First-principles data

B2GP-PLYP-D3(BJ)//ωB97X-D3(BJ) predicts that the gas-phase DEA channel TaF3(NH2) + e⁻ → TaF3⁻ + NH2 (remark: not checked against measurements) has a 0 K thermochemical limit for the reaction of 2.98 eV.